{"compound": "Al2 As2 Ga1 P1", "space_group": "I-4m2", "method": "PBEsol", "remark": "without LO-TO splitting", "highest Γ-point phonon frequency [cm^-1]": 414}
{"compound": "KLaO2", "space_group": "P63/mmc", "method": "optPBE-vdW", "B_0 [GPa]": 67}